First-principles data

| Formula | Symmetry | Case | Functional | Remark | Result |
|---|---|---|---|---|---|
| gas-phase dissociative ionization e⁻ + Mg(NEtMe)(OH) → Mg(OH) + NEtMe⁺ (rearranged) + 2 e⁻ | - | - | PBE0-D3(BJ)//ωB97X-D3(BJ) | not checked against measurements | thermochemical threshold Eth(0 K) 7.99 eV |
| Pca2_1 ZrO2:(Gd,Si) with 6.25% Gd and 3.12% Si on the cation sublattice and 1.56% charge-compensating V_O on the O sublattice | - | unstressed, one Zr29Gd2SiO63 special quasi-random structure, single-domain, long axis labelled 1, positive 3 along the polarization relative to the fluorite parent phase | DFT (LDA) | not checked against measurements | elastic tensor component C11 349 GPa; elastic tensor component C22 380 GPa; elastic tensor component C33 377 GPa; elastic tensor component C23 136 GPa; elastic tensor component C13 132 GPa; elastic tensor component C12 151 GPa |
| OH-terminated SiO2(101) (α-cristobalite, single silanols, 4.9 OH nm⁻²) | - | etch step (*CH2)SiF2(CH3) + HCl(g) → *CH3 + SiClF2(CH3)(g) (HCl breaking the last Si-C back bond), periodic slab with a lateral area of 1.63 nm² | r2SCAN+rVV10 | not checked against measurements | energy change on adsorption of the intact reactant (negative if bound) -0.46 eV; ΔE (separated reactants → separated products) -0.63 eV; energy of the adsorbed products relative to the separated reactants -1.06 eV; desorption energy E_des of the volatile product 0.44 eV |
| YGa6 | P4/nbm | relaxed using the r2SCAN functional | DFT-HSE06 | - | ballistic-limit conductance per cross-sectional area, current crossing the (001) plane 0.191 ×10¹⁵ S/m²; ballistic-limit conductance per cross-sectional area, current crossing the (100) plane 0.306 ×10¹⁵ S/m²; ballistic-limit conductance per cross-sectional area, current crossing the (110) plane 0.351 ×10¹⁵ S/m²; ballistic-limit conductance per cross-sectional area, current crossing the (101) plane 0.274 ×10¹⁵ S/m²; ballistic-limit conductance per cross-sectional area, current crossing the (111) plane 0.315 ×10¹⁵ S/m² |
| gas-phase dissociative electron attachment e⁻ + Mo(NMe2)2 → Mo(NMe2)⁻ + NMe2 | - | - | B2GP-PLYP-D3(BJ)//ωB97X-D3(BJ) | not checked against measurements; spin-contaminated | thermochemical threshold Eth(0 K) 2.81 eV |
| hcp-Ru STGB (11-24)[1-100] with O solute | - | one segregated atom for every 0.65 nm² of boundary | DFT-r2SCAN | only its sign was checked against measurements; the host has moments that may be an artifact | Rice-Wang change in work of separation per solute atom, solute left in its as-cleaved position (negative if embrittling) -2.15 eV; change in the Griffith work of interfacial separation due to the solute (solute left at the site where cleavage finds it) -0.53 J/m^2 |
| gaseous PH2(OtBu) | - | - | PBE0-D3(BJ) | - | r(P-H) between the central atom and the ligand 1.430 Å; r(P-O) between the central atom and the ligand 1.629 Å; IAO charge on the central P 0.49 e; Bader charge of the central P atom 1.83 e |
| Mo(110)-(2×1) with 0.5 ML of O in threefold hollow sites | - | Xe atom (no bond to the surface) of reacted XeF2 (split into Xe (with no bond to the surface) and 2 × F (on Mo)), adsorbate coverage of 0.89 per nm² | PBEsol ΔSCF on r2SCAN+rVV10 geometries | not checked against measurements; other products may be lower | XPS chemical shift of Xe 3d5/2 vs. Xe bonded to 2 F in XeF2(g) (adsorbate-free surface work function added) -4.53 eV |
| non-crystalline HfO2 with 6.7 F atoms per square nanometre | - | reaction Hf* + 4 F* + 3 CH4(g) → Hf vacancy + HfF(CH3)3(g) + 3 HF(g) at a top Hf atom (originally bonded to 5 F and 1 O), lateral cell area of 1.19 nm² | HSE06-D3(BJ)//r2SCAN+rVV10 | r2SCAN+rVV10 missed its lab check on which materials etch; one patch of a glass that a learned potential made; the surface is metastable, as it has a lower form | overall reaction energy per atom removed 10.84 eV |
| heavily doped InAs (F-43m) with 3.7% substitution of As by Se ([Se] = 6.6×10²⁰ cm⁻³) | - | regular array of uncharged dopant atoms, r2SCAN+rVV10-optimized cell of the undoped host, spin-orbit effects omitted | DFT-r2SCAN | not checked against measurements | zone-folding-corrected Fermi velocity ratio vF(doped)/vF(undoped band) 0.99; unfolded spectral weight at the Fermi level 93 %; relative Se weight in the band's Fermi-surface states 2.3 %; replaced-atom character of the undoped band at the Fermi surface 1.4 % |
| the reaction SiCl2N(C(CH3)(NCH(CH3)2))(CH(CH3)2)* → iPr-amd* + SiCl2* on Si-terminated NiSi2(111) | - | iPr-amd: N,N'-diisopropylacetamidinate | RPBE//rev-vdW-DF2 | not checked against measurements | reaction energy for separately adsorbed reactants and products -0.33 eV |
| S–Tl pair (neutral atoms, isolated) | - | stationary Tl atom bombarded by S at the stated lab energy, classical treatment, repulsive wall only, lowest state found | scalar-relativistic r2SCAN | not checked against measurements | nuclear stopping cross section per target atom at a projectile energy of 116 eV 118 eV Å²; nuclear stopping cross section per target atom at a projectile energy of 347 eV 219 eV Å²; nuclear stopping cross section per target atom at a projectile energy of 1157 eV 397 eV Å²; nuclear stopping cross section per target atom at a projectile energy of 3471 eV 605 eV Å² |